According to r²SCAN on r²SCAN+rVV10 geometries, an I atom (bonded to Hf, and to Hf of the surface; I-Hf 2.93 Å, I-surface Hf 3.18 Å) of intact adsorbed HfI4 on bare monoclinic HfO2(-111) (coverage 0.76 per nm²) has a ground-state partial charge on I from Bader analysis of -0.60 e, a final-state partial charge on I from Bader analysis, including the charge of the core hole of 0.08 e and a core-hole-induced increase in the adsorbate's Bader electron count (overestimates CT) of 0.22.

At the r²SCAN on r²SCAN+rVV10 geometries level, an I atom (in HIOSb; bonded to Sb; accepting an H bond from O) of the adsorbed product of the step O-SbI2* + H2O → O-SbI(OH)* + HI (earlier: SbI3 binds at O-H and loses I as HI) on OH-terminated α-cristobalite SiO2(101) bearing 4.9 single Si–OH groups per square nanometer (coverage 0.61 per nm²) (remark: the product may have lower forms) shows a ground-state partial charge on I from Bader analysis of -0.41 e.